Calculated properties

According to r2SCAN, La3RuIn3Ge2 (P-62m) has an avg. Im ε_inter for λ from 800 to 2500 nm of 18.
According to r2SCAN, tetragonal scandium nickel iridium silicide (Sc2Ni3IrSi4) (P-4m2, No. 115) has an avg. Im ε_inter for λ from 800 to 2500 nm of 24.
At the r2SCAN level, hexagonal tungsten manganese silicide (W2Mn3Si) (P63/mmc, No. 194) shows an avg. Im ε_inter for λ from 800 to 2500 nm of 56.
At the r2SCAN level, tetragonal zirconium niobium carbide (ZrNbC2) (P4/mmm, No. 123) shows an avg. Im ε_inter for λ from 800 to 2500 nm of 9.9.
According to r2SCAN, ReAl6 (Cmcm) has an avg. Im ε_inter for λ from 800 to 2500 nm of 25.
According to r2SCAN, monoclinic Pd-Cu-Zn compound PdCuZn (P21/m, No. 11) has an avg. Im ε_inter for λ from 800 to 2500 nm of 14.
According to r2SCAN, orthorhombic yttrium iridium silicide (Y2Ir3Si5) (Ibam, No. 72) has an avg. Im ε_inter for λ from 800 to 2500 nm of 30.
According to r2SCAN, monoclinic Sc-Hf-Co compound Sc2HfCo2 (C2/c, No. 15) has an avg. Im ε_inter for λ from 800 to 2500 nm of 41.
According to r2SCAN, Sc3PdGaAl2Ge2 (Amm2) has an avg. Im ε_inter for λ from 800 to 2500 nm of 23.
According to r2SCAN, orthorhombic Nb-Mn-Ru compound Nb6Mn5Ru (Immm, No. 71) has an avg. Im ε_inter for λ from 800 to 2500 nm of 22.
At the r2SCAN level, trigonal Sc-Pd-In compound ScPd2In2 (P-3m1, No. 164) shows an avg. Im ε_inter for λ from 800 to 2500 nm of 13.
According to r2SCAN, Sc4MgRh2Zn (R-3m) has an avg. Im ε_inter for λ from 800 to 2500 nm of 28.
At the r2SCAN+rVV10 level, Y6SnP2Te3 (C2/m) shows an avg. Im ε_inter for λ from 800 to 2500 nm of 7.5.
According to r2SCAN+rVV10, rhombohedral strontium phosphide (Sr2P) (R-3m, No. 166) has an avg. Im ε_inter for λ from 800 to 2500 nm of 4.3.
According to r2SCAN+rVV10, Bi3Se2S2 (C2/m) has an avg. Im ε_inter for λ from 800 to 2500 nm of 7.2.
According to r2SCAN, orthorhombic strontium copper germanide (Sr3Cu2Ge3) (Cmcm, No. 63) has an avg. Im ε_inter for λ from 800 to 2500 nm of 15.
According to r2SCAN, tetragonal ytterbium silver gold silicide (YbAgAuSi2) (I-4m2, No. 119) has an avg. Im ε_inter for λ from 800 to 2500 nm of 34.
According to r2SCAN, monoclinic Y-Ga-Al compound YGaAl (C2/m, No. 12) has an avg. Im ε_inter for λ from 800 to 2500 nm of 31.
At the r2SCAN level, orthorhombic yttrium indium carbide (Y7In3C2) (Cmmm, No. 65) shows an avg. Im ε_inter for λ from 800 to 2500 nm of 16.
At the r2SCAN level, tetragonal Ba-Cu-In-Sn compound BaCuIn2Sn (I4mm, No. 107) shows an avg. Im ε_inter for λ from 800 to 2500 nm of 20.
According to r2SCAN, orthorhombic Nb-W-Mn compound Nb3WMn4 (Pmmm, No. 47) has an avg. Im ε_inter for λ from 800 to 2500 nm of 24.
At the r2SCAN level, TiVSb (Pmmn) shows an avg. Im ε_inter for λ from 800 to 2500 nm of 33.
At the r2SCAN level, tetragonal uranium iron phosphide (UFe2P2) (I4/mmm, No. 139) shows an avg. Im ε_inter for λ from 800 to 2500 nm of 28.
At the r2SCAN level, TiAl3-type Pd3Tl (I4/mmm, No. 139) shows an avg. Im ε_inter for λ from 800 to 2500 nm of 24.
According to r2SCAN, rhombohedral barium nickel boride (Ba3Ni7B2) (R-3m, No. 166) has an avg. Im ε_inter for λ from 800 to 2500 nm of 31.
According to r2SCAN, tetragonal V-Ir-Al compound VIrAl2 (P4/mmm, No. 123) has an avg. Im ε_inter for λ from 800 to 2500 nm of 20.
At the r2SCAN level, tetragonal Ni-Ru-Pt compound NiRu2Pt2 (I4/mmm, No. 139) shows an avg. Im ε_inter for λ from 800 to 2500 nm of 84.
At the r2SCAN level, tetragonal strontium palladium phosphide (SrPdP) (I41md, No. 109) shows an avg. Im ε_inter for λ from 800 to 2500 nm of 9.7.
At the r2SCAN level, orthorhombic Rh-Ir-In compound Rh2IrIn3 (Cmmm, No. 65) shows an avg. Im ε_inter for λ from 800 to 2500 nm of 22.
According to r2SCAN, monoclinic Y-Pd-Au compound YPd8Au2 (C2/m, No. 12) has an avg. Im ε_inter for λ from 800 to 2500 nm of 43.
According to r2SCAN, tetragonal Ti-Mn-Co compound Ti3MnCo2 (P4/mmm, No. 123) has an avg. Im ε_inter for λ from 800 to 2500 nm of 19.
At the r2SCAN level, tetragonal Ba-Mg-Ga-Al compound Ba2MgGa3Al4 (P-4m2, No. 115) shows an avg. Im ε_inter for λ from 800 to 2500 nm of 31.